| Crystal | Functional | Remark | Work of separation [J/m²] |
|---|---|---|---|
| tellurium trioxide (10-11) [R-3c] covered by dinickel silicide (001) [Pnma] | r²SCAN+rVV10 | this method failed a lab check: work of separation | 3.67 |